DFT results

cubic Co4NbTi (space group F-43m) by PBE → electronic density of states near the Fermi level (within about 0.4 eV) 1.442 states/eV per atom
monoclinic Zn5HgSe6 (space group Pm), Cl_Se defect (site 3 of 6), 16.7% Cl-doped by r²SCAN → a-axis length 6.960 angstrom, b-axis length 3.983 angstrom, unit-cell parameter c 11.21 angstrom, average distance from the dopant site to its 4 nearest neighbors 2.865 angstrom, atomic volume change ΔΩ/Ω_0 7.833 %
InS, Sb substituting for S in a sheet, 12.5% Sb by PBE (remark: doubtful) → E_vac − E_F 5.92 eV
Ga2ZnS4, Al_Zn defect in a sheet, sublattice concentration 1/4 by PBEsol → E_vac − E_F 3.70 eV
Pb7S6Se (space group R-3m) by r²SCAN → calculated maximum gap around the Fermi energy 0.687 eV, calculated HOMO-LUMO gap 0.687 eV
monoclinic Ni4WHf (space group C2/m) by PBEsol → volume 12.9 Å^3/atom
Ir3Rh (space group I4/mmm), (100) surface, 3.8 Å film by LDA → electronic density of states near the Fermi level (within about 0.2 eV) 2.005 states/eV per atom
MoPt2-type Ni2V, (010) facet, film thickness 5.3 Å by PBE → net spin moment 0.32 Bohr magnetons per atom
LiCrSSe (space group R3m), neutral S-on-Se antisite, 28-atom cell by PBE → net μ_spin per cell 21 μ_B, largest atomic spin magnetic moment 2.778 μ_B
tetragonal LuOBiS2 (space group P4/nmm), two-dimensional structure, 2-layer stack by PBE+D3(BJ) → cleaving energy 0.68 J m⁻²
cubic Ag6MgCl8 (space group Fm-3m) by PBE0 → calculated maximum gap around the Fermi energy 3.392 eV, calculated HOMO-LUMO gap 3.392 eV
monoclinic ZnHg2Te3 (space group C2), Zn_Te^× defect (4-fold site), biaxial ε_∥ = -2%, (100) plane in the ordered lattice's basis, cell size 24 atoms, μ_i at pure-element values by PBE (remark: doubtful: it includes the strain energy of another functional's geometry) → formation energy 1.00 eV